Calculations on the reaction [C5H6O2]H* + HfCp(OMe)3 → [C5H6O2]Hf(C5H5)(OMe)2* + MeOH (HfCp(OMe)3 = (cyclopentadienyl)trimethoxohafnium) at a full inhibitor layer of acetylacetone (enol) (bound by Hacac → C5H7O2* + ½ H2; 2.5 per nm²) on bare Ru(0001) slab (1.57 nm² cell, gas at 10 Pa) with transition-state theory on r²SCAN+rVV10 (remark: not checked against measurements; with estimated vibrations) yield a log10 of the prefactor of the reaction from the adsorbed state in s⁻¹ (250 °C) of 8.4 and a log10 of the rate constant of the reaction from the adsorbed state in s⁻¹ (250 °C) of 0.4.

Calculations on the elementary step HCOOH* → HCOO* + H* on Cl-covered Mo(110) with 8.9 preadsorbed Cl atoms per nm² (1.12 nm² cell) with harmonic transition-state theory on r²SCAN+rVV10//rev-vdW-DF2 (remark: the same calculation in rev-vdW-DF2 missed its lab check on clean surfaces' barriers; the layer rearranges into a higher form than its reference, and a lower one may exist) yield a log10 of the forward rate constant in s⁻¹ (200 °C) of 8.6, a log10 of the forward rate constant in s⁻¹ (300 °C) of 9.0, a log10 of the forward rate constant in s⁻¹ (400 °C) of 9.2 and a log10 of the backward rate constant in s⁻¹ (300 °C, per site at unit coverages) of 5.3.

With r²SCAN+rVV10//rev-vdW-DF2, we obtain for Ir(211) with adsorbed OBO (remark: the same calculation in rev-vdW-DF2 missed its lab check) a formation energy (against H2O(g), BH3(g) and H2(g)) of -3.22 eV.

With RPBE, we obtain for a single Al adatom on bare TiN(100) (unreacted with the surface) (remark: the same calculation in r2SCAN+rVV10 missed its lab check) a binding energy against the free atom (positive if bound) of 2.09 eV.

With ωB97M-V//PBE0-D3(BJ), we obtain for the gas-phase reaction [Sr(NMe2)2]2 → 2 Sr(NMe2)2 (remark: not checked against measurements) a dissociation enthalpy at 298 K of 262.4 kJ/mol, a Gibbs energy of reaction at 298 K and 1 bar of 209 kJ/mol, a Gibbs energy of reaction at 500 K and 1 bar of 171 kJ/mol and a Gibbs energy of reaction at 700 K and 1 bar of 134 kJ/mol.

With r²SCAN + Boltzmann transport with a constant relaxation time, we obtain for PdNb2S6 in C2/m (r2SCAN structure, axes b < c < a) (remark: this method missed its lab check on Hall coefficients for a constant mean free path; without dispersion, so weakly bound layers or chains may lie too far apart; it has a gap, or nearly one, in some functional, so may be no metal; the mean Hall coefficient's sign depends on the scattering that is assumed; so anisotropic that a polycrystal's value can lie far from the mean; numerically unsure, as it hardly conducts in one direction) an ordinary weak-field Hall coefficient at 295 K (negative if electron-like) (averaged over directions) of 34.6 ×10⁻¹⁰ m³/C.

Calculations on the aqueous cleavage of the Si-O bond of Si(OH)-O at a corner of the prism Si6O9, on the edge between its two triangles, whose other corners bear H (a cluster model of SiO2) by F⁻ (3 further explicit waters, etchant at 1 mol/L, associative path) with LC-ωPBE-D3(BJ)/SMD//B3LYP-D4 (remark: this method missed its lab check; the change with temperature is unreliable) yield a log10 of the Eyring rate per bond in s⁻¹ (80 °C, 1 mol/L of etchant) of 0.5.

With PBEsol on r²SCAN geometries, we obtain for As_Ge at the (111) intrinsic stacking fault in germanium in Fd-3m (charge +1) (remark: not checked against measurements) a segregation energy (on the site nearest the fault plane, negative if bound) of -0.033 eV.